Calculated properties

Task: estimate the DFT-HSE06 result for monoclinic AlInTe₃ [Cc, no. 9] (remark: doubtful).
Answer: reciprocal of the direction-averaged inverse hole effective mass 0.453 m_e

Q: What does DFT-HSE06 give for a Bi(Sb) center in tetragonal V₅TiSb₂ [P4̄m2, no. 115] (1 out of 8)?
A: The density of electronic states g(E) within roughly 0.4 eV on either side of the Fermi level is 0.624 states/eV per atom.

Q: What does DFT-r2SCAN give for a V(Al)⁰ center (site 2 of 3) in orthorhombic Al₃PtY₄ [Pmm2, no. 25] (calculated in a cell of 32 atoms)?
A: The density of electronic states g(E) within roughly 0.4 eV on either side of the Fermi level is 0.835 states/eV per atom.

Task: estimate the DFT-r2SCAN result for a Hg(Al) center (site 2 of 2) in monoclinic Al₂Te₃ (dialuminum tritelluride) [Cc, no. 9] (1 out of 24).
Answer: cell parameter a 7.341 Å, lattice parameter b 12.89 Å, lattice parameter c 7.254 Å, doped-site bond distance d_avg, averaged over the 4 nearest neighbours 2.841 Å and per-atom volume change ΔV/V0 0.204 %

Q: What does optB88-vdW give for the hexagonal GaNiHf(101̄0) surface [P6̄2m, no. 189] (17.6 Å thick)?
A: The work function Φ is 4.2 eV.

Q: What does DFT-HSE06 give for the hexagonal PtSrSb(112̄0) surface [P6̄m2, no. 187] (9.0 Å thick)?
A: The theoretical band gap Eg is 0.0 eV.

Q: What does HSE06+D3 give for a sheet of Pd3V2S8 [P-3m1] (1 layer)?
A: The ionization potential is 7.6 eV.

Task: estimate the r2SCAN+rVV10 result for the (311) surface of CaF2 [Fm-3m] (11.5 Å film).
Answer: ionization potential 7.6 eV
Experimentally, CaF2 (Fm-3m) has an ionisation energy of 11.96 eV (printed as work function, counted from valence band top).